Task: estimate the DFT-PBE result for Co2SiO4 (space group I41/amd, #141).
Answer: density of states within about 0.4 eV of the Fermi level 0.594 states/eV per atom, spin polarisation near the Fermi level -98.92 % and largest spin moment on one atom 2.522 μB
Experimentally, Co2SiO4 (Pnma) has an ordered moment of 3.87 μB (single crystal, for Co, Co1 site (4a), neutron diffraction).

Task: estimate the DFT-PBE result for substitutional zinc on the platinum site in Pt2Si3 (space group P63/mmc, #194) (site fraction 1/12).
Answer: substitution energy 2.17 eV

Task: estimate the DFT-PBE result for rock-salt AgCl (space group Fm-3m, #225).
Answer: energy of formation -0.44 eV/atom
In experiments on AgCl (Fm-3m), the formation enthalpy is -127 kJ/mol (298.15 K).

Task: estimate the DFT-PBE result for the B2 AgLi (110) surface (9.0 Å thick layer).
Answer: mean distance to the nearest neighbour 2.723 Å, distance between the film's outermost nuclei 7.119 Å and shortest distance between two atoms 2.680 Å

Q: What does rVV10 give for the neutral germanium vacancy (site 2 of 3) in Ge3Si3N8 (space group Pm, #6) (28-atom supercell, elemental reference states) (remark: doubtful: it includes the strain energy of another functional's geometry)?
A: The defect formation energy is 7.85 eV.

Q: What does DFT-PBEsol give for the neutral platinum vacancy in C15 Pt2Sr (Pt-rich environment, 24 atoms per supercell)?
A: The defect formation energy is 2.16 eV.

Task: estimate the DFT-PBEsol result for substitutional antimony on the germanium site in Ni2ThGe2 (space group I4/mmm, #139) (ε_biaxial = +0.75%, strain plane (001) in the ordered-cell basis, Sb doping level 5.56%).
Answer: lattice constant a 4.165 Å, lattice constant c 9.602 Å, mean distance from the doped site to its 5 nearest neighbours 2.569 Å and change in volume per atom 0.749 %

Task: estimate the DFT-r2SCAN result for Al2YN3 (space group P-3m1, #164).
Answer: theoretical band gap 1.08 eV

Q: What does PBE+D3(BJ) give for a neutral sulfur-on-molybdenum antisite (next to 2 S and 4 Se) in Mo3WS6Se2 (space group Pmm2, #25) (24-atom supercell, elemental reference states)?
A: The defect formation energy is 5.42 eV.

Task: estimate the DFT-PBEsol result for the ZrSi2 (110) surface (space group Cmcm, #63) (10.7 Å thick layer).
Answer: surface energy 2.05 J/m2

Q: What does DFT-PBE give for the TiHfN2 (110) surface (space group P4/mmm, #123) (4.4 Å thick layer) (remark: doubtful: it includes the strain energy of another functional's geometry)?
A: The surface energy is 1.42 J/m2.

Task: estimate the DFT-PBEsol result for a (100) slab of TiSi2 (slab thickness of about 7 Å).
Answer: work function 3.99 eV

Q: What does DFT-PBE give for FeSi-type RuSi (space group P213, #198)?
A: The energy of formation is -0.61 eV/atom.
In the lab, RuSi (phase not stated) shows a formation enthalpy of -84.5 kJ/mol (298 K).

Q: What does DFT-PBEsol give for substitutional copper on the nickel site in NiCO3 (space group R-3c, #167) (site fraction 1/8)?
A: The net spin moment of the cell is 1 μB and the largest spin moment on one atom is 1.516 μB.

Task: estimate the DFT-HSE06 result for a sheet of GeSb2STe3 (space group R3m) (1 layer) (remark: doubtful).
Answer: ionization energy 5.15 eV

Q: What does DFT-r2SCAN give for Ru3LaB2 (space group P6/mmm, #191)?
A: The elastic constant C33 is 363.8 GPa, the elastic constant C44 is 98.40 GPa, the Poisson's ratio (Hill average) is 0.300, the longitudinal speed of sound in a polycrystal is 6.151 km/s, the transverse speed of sound in a polycrystal is 3.285 km/s and the elastic Debye temperature is 458.1 K.

Q: What does DFT-PBE give for the (100) surface of GeSc2SeTe3 (space group Imm2) (11.6 Å film)?
A: The mean distance to the nearest neighbour is 2.702 Å, the distance between the film's outermost nuclei is 9.534 Å and the shortest distance between two atoms is 2.545 Å.

Q: What does HSE06@PBE give for the GeC5Si2 (010) surface (space group Cm, #8) (6.0 Å thick layer)?
A: The electron affinity is 4.46 eV.

Task: estimate the DFT (LDA) result for omega-phase Ti.
Answer: density of states within about 0.4 eV of the Fermi level 1.111 states/eV per atom

Task: estimate the r²SCAN+rVV10 result for substitutional niobium on the tungsten site in a sheet of WSe2 (25% Nb substitution) (remark: doubtful: the moment doesn't fit the electron count, so bands are partly filled on this k-mesh).
Answer: theoretical widest gap near the Fermi level 1.370 eV and theoretical gap between filled and empty levels 0.000 eV

Q: What does DFT-r2SCAN give for the beta-Ge3N4 (0001) surface (6.2 Å thick layer)?
A: The ionization energy is 6.44 eV.

Q: What does DFT-r2SCAN give for a neutral Co-on-Al antisite in Co4Al3Fe (space group Im-3m) (32-atom cell)?
A: The density of states within about 0.4 eV of the Fermi level is 0.356 states/eV per atom, the spin polarisation near the Fermi level is 25.47 %, the net spin moment of the cell is 26.01 μB and the largest spin moment on one atom is 2.874 μB.

Q: What does DFT-r2SCAN give for substitutional nitrogen on the oxygen site (site 2 of 4) in Y-123 (Cu3Ba2YO7) (14.3% N substitution)?
A: The lattice constant a is 3.750 Å, the lattice constant b is 3.926 Å, the lattice constant c is 11.73 Å, the mean distance from the doped site to its 2 nearest neighbours is 1.916 Å and the change in volume per atom is 0.345 %.

Task: estimate the PBE+D3(BJ) result for Al4B4P5N3 (space group Imm2, #44).
Answer: volume 14.0 Å³/atom